First-principles data

Zn3LuP3 [P63/mmc] was studied in HSE, where its computed least direct gap equals 2.10 eV and its computed band gap with spin-orbit coupling equals 0.89 eV.
K<sub>2</sub>PaSb<sub>2</sub>Se<sub>6</sub> [C2/m] was studied in r2SCAN+rVV10, where its sizes of spin moments (with spin-orbit coupling, Pa) equals 0.89 μB.
SeSiTh [I4/mmm] was studied in r²SCAN, where its absorption of a small sphere in water (400 to 700 nm) equals 9.6 μm²/μm³ and its absorption of a small sphere in water (700 to 1350 nm) equals 10 μm²/μm³.
Cl<sub>4</sub>CrNa<sub>2</sub> [P2<sub>1</sub>/c] was studied in r2SCAN+U, where its elastic constant (C11) equals 40.2 GPa, its elastic constant (C12) equals 20.3 GPa, its elastic constant (C13) equals 16.4 GPa, its elastic constant (C22) equals 41.3 GPa, its elastic constant (C23) equals 22.1 GPa and its elastic constant (C33) equals 48.1 GPa.
Within r²SCAN, Ir<sub>8</sub>Mn [I4/mmm] is found to have a shear modulus of 210 GPa, a Young's modulus of 521 GPa, a Poisson ratio of 0.24, a density of 20.9 g/cm³, a hydrostatic bulk modulus of 331 GPa and a universal anisotropy index of 0.22.
Within r²SCAN, LaYMgIn [F-43m] is found to have a colour CIELAB (L*) of 81, a colour CIELAB (a*) of 0.00, a colour CIELAB (b*) of 2 and a colour CIELAB (C*) of 2.
Within r2SCAN+rVV10, BiPmRb<sub>2</sub>S<sub>4</sub> [P2/m] is found to have a nearest neighbours (Pm–S) of 2.84 Å, a nearest neighbours (Bi–S) of 2.85 Å and a nearest neighbours (Rb–S) of 3.30 Å.
Within r2SCAN+rVV10, Ba5VN5 [C2/m] is found to have a mean Bader basin volume (Ba) of 33.9 Å³, a mean Bader basin volume (V) of 7.9 Å³ and a mean Bader basin volume (N) of 19.2 Å³.